Computed values

With r²SCAN on r²SCAN+rVV10 geometries, we obtain for 2H-MoS2 (P63/mmc) doped on the S site to P/(P + S) = 6.25% (2.3×10²¹ cm⁻³) (non-SOC calculation, bulk layered phase, ordered array of charge-neutral dopants, undoped lattice constants from r2SCAN+rVV10) (remark: the same calculation in HSE06 missed its lab check) a rigid-band optical mass of the undoped host at the same hole density of 0.963 m_0 and a rigid-band unscreened plasma energy of the pristine host at equal hole density of 1.82 eV.

Calculations on P-substituted SiGe (F-43m, 3.12% P occupancy on the Ge site, 7.3×10²⁰ cm⁻³) (ordered alloy, neutral dopants in a periodic supercell, undoped r2SCAN lattice parameters, without SOC) with TASK on r²SCAN geometries (remark: the same calculation in HSE06 missed its lab check) yield an optical effective mass for the same electron doping modeled by a rigid Fermi-level shift in the undoped host of 0.353 m_0 and an unscreened ħω_p (undoped host, rigid bands, same electron concentration) of 1.69 eV.

Calculations on 1.3×10²¹ cm⁻³ N-doped SiC (polytype 4H, P63mc, C-site dopant fraction 2.78%) (r2SCAN cell dimensions of the dopant-free crystal, periodic neutral dopants, h site 4-fold coordinated by Si, local point group 3m, spin-orbit effects excluded) with LAK on r²SCAN geometries (remark: the same calculation in HSE06 missed its lab check; another form is close in energy, and other methods may prefer it) yield an optical effective mass for the same electron doping modeled by a rigid Fermi-level shift in the undoped host of 0.456 m_0 and an unscreened ħω_p (undoped host, rigid bands, same electron concentration) of 2.02 eV.

Calculations on Si3Ge (P-4m2) with As on 0.694% of the Si sites (2.5×10²⁰ cm⁻³) (ordered alloy, periodic array of neutral dopants, site beside 2 Si and 2 Ge, at the undoped r2SCAN lattice, site symmetry mm2, no spin-orbit coupling) with r²SCAN (remark: the same calculation in HSE06 missed its lab check; another form is close in energy, and other methods may prefer it) yield an optical effective mass for the same electron doping modeled by a rigid Fermi-level shift in the undoped host of 0.435 m_0 and an unscreened ħω_p (undoped host, rigid bands, same electron concentration) of 0.892 eV.

With LAK on r²SCAN+rVV10 geometries, we obtain for 2H-WSe2 (P63/mmc) with V on 2% of the W sites (3.2×10²⁰ cm⁻³) (bulk layered crystal, periodic array of neutral dopants, at the undoped r2SCAN+rVV10 lattice, no spin-orbit coupling) (remark: the same calculation in HSE06 missed its lab check; the sampled k-points may miss some valleys) a hole effective mass from the plasma frequency (undoped host in jellium, same p) of 0.828 m_0 and an unscreened plasmon energy of the undoped host at matched hole density in a homogeneous neutralizing background of 0.733 eV.

With LAK on r²SCAN geometries, we obtain for In-substituted SiGe (F-43m, 3.7% In occupancy on the Si site, 8.7×10²⁰ cm⁻³) (ordered alloy, neutral dopants in a periodic supercell, undoped r2SCAN lattice parameters, without SOC) (remark: the same calculation in HSE06 missed its lab check) a rigid-band optical mass of the undoped host at the same hole density of 0.342 m_0 and a rigid-band unscreened plasma energy of the pristine host at equal hole density of 1.87 eV.

With LAK on r²SCAN geometries, we obtain for Sb-substituted SiGe (F-43m, 3.12% Sb occupancy on the Ge site, 7.3×10²⁰ cm⁻³) (ordered alloy, neutral dopants in a periodic supercell, undoped r2SCAN lattice parameters, without SOC) (remark: the same calculation in HSE06 missed its lab check) an optical effective mass for the same electron doping modeled by a rigid Fermi-level shift in the undoped host of 0.376 m_0 and an unscreened ħω_p (undoped host, rigid bands, same electron concentration) of 1.64 eV.

Calculations on F-43m 3C-SiC with P impurities filling 6.25% of the Si sites (N_P = 3.0×10²¹ cm⁻³) (without spin-orbit coupling, periodic arrangement of neutral dopant atoms, undoped bulk r2SCAN cell dimensions) with TASK on r²SCAN geometries (remark: the same calculation in HSE06 missed its lab check) yield an optical effective mass for the same electron doping modeled by a rigid Fermi-level shift in the undoped host of 0.385 m_0 and an unscreened ħω_p (undoped host, rigid bands, same electron concentration) of 3.29 eV.

With TASK on r²SCAN geometries, we obtain for heavily Al-doped Si3Ge (P-4m2) with 0.694% substitution on the Si sublattice (2.5×10²⁰ cm⁻³) (ordered alloy, periodic array of neutral dopants, site beside 2 Si and 2 Ge, at the undoped r2SCAN lattice, site symmetry mm2, no spin-orbit coupling) (remark: the same calculation in HSE06 missed its lab check; another form is close in energy, and other methods may prefer it) a rigid-band optical mass of the undoped host at the same hole density of 0.286 m_0 and a rigid-band unscreened plasma energy of the pristine host at equal hole density of 1.10 eV.

Calculations on Si (Fd-3m) with As on 0.781% of the Si sites (3.9×10²⁰ cm⁻³) (periodic array of neutral dopants, at the undoped r2SCAN lattice, no spin-orbit coupling) with r²SCAN (remark: the same calculation in HSE06 missed its lab check) yield an optical effective mass for the same electron doping modeled by a rigid Fermi-level shift in the undoped host of 0.337 m_0 and an unscreened ħω_p (undoped host, rigid bands, same electron concentration) of 1.26 eV.

Calculations on 1.56 at.% Al-substituted Si (Fd-3m, impurity density 7.7×10²⁰ cm⁻³) (without spin-orbit coupling, periodic arrangement of neutral dopant atoms, undoped bulk r2SCAN cell dimensions) with TASK on r²SCAN geometries (remark: the same calculation in HSE06 missed its lab check) yield a rigid-band optical mass of the undoped host at the same hole density of 0.332 m_0 and a rigid-band unscreened plasma energy of the pristine host at equal hole density of 1.79 eV.

With r²SCAN, we obtain for 1.3×10²¹ cm⁻³ Ga-doped SiC (polytype 4H, P63mc, Si-site dopant fraction 2.78%) (r2SCAN cell dimensions of the dopant-free crystal, periodic neutral dopants, h site 4-fold coordinated by C, local point group 3m, spin-orbit effects excluded) (remark: the same calculation in HSE06 missed its lab check; another form is close in energy, and other methods may prefer it) a rigid-band optical mass of the undoped host at the same hole density of 1.07 m_0 and a rigid-band unscreened plasma energy of the pristine host at equal hole density of 1.32 eV.

Calculations on Mo-site-doped 2H-MoSe2 (P63/mmc) with an atomic ratio Nb/(Mo + Nb) of 3.12% (5.0×10²⁰ cm⁻³) (non-SOC calculation, bulk layered phase, ordered array of charge-neutral dopants, undoped lattice constants from r2SCAN+rVV10) with LAK on r²SCAN+rVV10 geometries (remark: the same calculation in HSE06 missed its lab check) yield a rigid-band optical mass of the undoped host at the same hole density of 0.987 m_0 and a rigid-band unscreened plasma energy of the pristine host at equal hole density of 0.840 eV.

Calculations on 2H-WS2 (P63/mmc) doped on the W site to V/(V + W) = 12.5% (2.3×10²¹ cm⁻³) (non-SOC calculation, bulk layered phase, ordered array of charge-neutral dopants, undoped lattice constants from r2SCAN+rVV10) with TASK on r²SCAN+rVV10 geometries (remark: the same calculation in HSE06 missed its lab check) yield a rigid-band optical mass of the undoped host at the same hole density of 0.829 m_0 and a rigid-band unscreened plasma energy of the pristine host at equal hole density of 1.96 eV.

With HSE06 on r²SCAN geometries, we obtain for heavily Ga-doped Si3Ge (P-4m2) with 2.08% substitution on the Si sublattice (7.5×10²⁰ cm⁻³) (ordered alloy, periodic array of neutral dopants, site beside 2 Si and 2 Ge, at the undoped r2SCAN lattice, site symmetry mm2, no spin-orbit coupling) (remark: this method missed its lab check; another form is close in energy, and other methods may prefer it) a rigid-band optical mass of the undoped host at the same hole density of 0.348 m_0 and a rigid-band unscreened plasma energy of the pristine host at equal hole density of 1.73 eV.

With HSE06 on r²SCAN geometries, we obtain for SiGe (F-43m) with Sb on 1.56% of the Si sites (3.7×10²⁰ cm⁻³) (ordered alloy, periodic array of neutral dopants, at the undoped r2SCAN lattice, no spin-orbit coupling) (remark: this method missed its lab check) an optical effective mass for the same electron doping modeled by a rigid Fermi-level shift in the undoped host of 0.326 m_0 and an unscreened ħω_p (undoped host, rigid bands, same electron concentration) of 1.25 eV.

Calculations on F-43m 3C-SiC with Al impurities filling 3.12% of the Si sites (N_Al = 1.5×10²¹ cm⁻³) (without spin-orbit coupling, periodic arrangement of neutral dopant atoms, undoped bulk r2SCAN cell dimensions) with LAK on r²SCAN geometries (remark: the same calculation in HSE06 missed its lab check) yield a rigid-band optical mass of the undoped host at the same hole density of 0.710 m_0 and a rigid-band unscreened plasma energy of the pristine host at equal hole density of 1.71 eV.

Calculations on the 3C polytype of SiC (F-43m) in which bismuth substitutes for 0.926% of the carbon atoms (4.5×10²⁰ dopants per cm³) (without spin-orbit coupling, periodic arrangement of neutral dopant atoms, undoped bulk r2SCAN cell dimensions) with TASK on r²SCAN geometries (remark: the same calculation in HSE06 missed its lab check) yield an optical effective mass for the same electron doping modeled by a rigid Fermi-level shift in the undoped host of 0.308 m_0 and an unscreened ħω_p (undoped host, rigid bands, same electron concentration) of 1.42 eV.

With HSE06 on r²SCAN geometries, we obtain for 4H-SiC (P63mc) with N on 2.08% of the C sites (1.0×10²¹ cm⁻³) (periodic array of neutral dopants, site beside 4 Si (quasi-cubic), at the undoped r2SCAN lattice, site symmetry 3m, no spin-orbit coupling) (remark: this method missed its lab check; another form is close in energy, and other methods may prefer it) an optical effective mass for the same electron doping modeled by a rigid Fermi-level shift in the undoped host of 0.421 m_0 and an unscreened ħω_p (undoped host, rigid bands, same electron concentration) of 1.82 eV.

Calculations on 2H-MoSe2 (P63/mmc) doped on the Mo site to Ta/(Ta + Mo) = 12.5% (2.0×10²¹ cm⁻³) (non-SOC calculation, bulk layered phase, ordered array of charge-neutral dopants, undoped lattice constants from r2SCAN+rVV10) with TASK on r²SCAN+rVV10 geometries (remark: the same calculation in HSE06 missed its lab check) yield a rigid-band optical mass of the undoped host at the same hole density of 1.01 m_0 and a rigid-band unscreened plasma energy of the pristine host at equal hole density of 1.66 eV.

Calculations on Se-site-doped 2H-MoSe2 (P63/mmc) with an atomic ratio Br/(Se + Br) of 1.56% (5.0×10²⁰ cm⁻³) (non-SOC calculation, bulk layered phase, ordered array of charge-neutral dopants, undoped lattice constants from r2SCAN+rVV10) with r²SCAN on r²SCAN+rVV10 geometries (remark: the same calculation in HSE06 missed its lab check; the sampled k-points may miss some valleys) yield a Drude effective mass of the pure host with as many conduction electrons on a homogeneous positive background of 0.666 m_0 and a bare plasma frequency ω_p of the dopant-free host with equally many electrons in jellium of 1.02 eV.

With HSE06 on r²SCAN+rVV10 geometries, we obtain for 2H-MoTe2 (P63/mmc) with Nb on 12.5% of the Mo sites (1.6×10²¹ cm⁻³) (bulk layered crystal, periodic array of neutral dopants, at the undoped r2SCAN+rVV10 lattice, no spin-orbit coupling) (remark: this method missed its lab check) a rigid-band optical mass of the undoped host at the same hole density of 1.29 m_0 and a rigid-band unscreened plasma energy of the pristine host at equal hole density of 1.31 eV.